Within SevenNet-l3i5 (machine-learned potential), EuGeN2 (P3m1) (remark: doubtful: it relaxed to a cell whose proportions differ from the given one's by over 8%) is found to have an elastic constant C11 of 99.57 GPa, an elastic constant C12 of 47.71 GPa, an elastic constant C13 of 42.55 GPa, an elastic constant C33 of 125.8 GPa and an elastic constant C44 of -18.09 GPa.